r2SCAN on r2SCAN+rVV10 geometries predicts that a surface N atom (bonded to 2 Si; accepting an H bond from N; 1.8 Å below the adsorbate-free surface's top heavy atom) beside intact adsorbed BuNH2 on amorphous Si3N4 surface with 4.3 NH2 and 4.3 NH groups per nm² (adsorbed at a surface density of 0.86 × 10¹⁴ per cm²) (remark: one small patch, and a learned potential made the glass; the surface is metastable, as it has a lower form; a bond of the surface opens) has a Bader charge of N (ground state) of -2.21 e and a Bader charge of N (with the core hole, counting its charge) of -1.64 e. CCSD(T)//ωB97X-D3(BJ) gives the gas-phase ion-pair formation e⁻ + FeI3 → FeI2⁺ + I⁻ + e⁻ (remark: not checked against measurements; some of this molecule's thresholds have a large triples correction; a ground state's spin is unsure) a thermochemical threshold energy at 0 K of 7.54 eV.